Calculated properties

EuCdB5O10 (P21/c) | r2SCAN shifted to the HSE06 gap | refractive index at 589 nm normal to the bc plane: 1.84 | n_b(589 nm): 1.88 | refractive index along the c axis at 589 nm: 1.90
tetragonal WEuO₄ (I4₁/a) | r2SCAN shifted to the HSE06 gap | refractive index at 589 nm (E ⊥ c): 2.02 | refractive index along the c axis at 589 nm: 2.54
tetragonal Bi₂Ca₂RbCs (P4mm) | r2SCAN shifted to the HSE06 gap + SOC | refractive index at 589 nm (E ⊥ c): 3.43 | refractive index along the c axis at 589 nm: 3.36
orthorhombic Tb₃O₈Se₂Cl (Pnma) | r2SCAN shifted to the HSE06 gap | refractive index n_a at 589 nm: 1.94 | n_b(589 nm): 1.89 | refractive index along the c axis at 589 nm: 1.88
tetragonal CoK₃Br₅ (I4/mcm) | r2SCAN+U+rVV10 shifted to the HSE06 gap | refractive index at 589 nm (E ⊥ c): 1.75 | refractive index along the c axis at 589 nm: 1.76
CaCuO2 (Cmmm) | r2SCAN shifted to the HSE06 gap | refractive index n_a at 589 nm: 2.58 | n_b(589 nm): 2.57 | refractive index along the c axis at 589 nm: 1.94
tetragonal AlInN₂ (I-42d) | r2SCAN shifted to the HSE06 gap | refractive index at 589 nm (E ⊥ c): 2.41 | refractive index along the c axis at 589 nm: 2.37
orthorhombic SnAl₂Se₄ (Cccm) | r2SCAN+rVV10 shifted to the HSE06 gap | refractive index n_a at 589 nm: 3.05 | n_b(589 nm): 3.35 | refractive index along the c axis at 589 nm: 3.22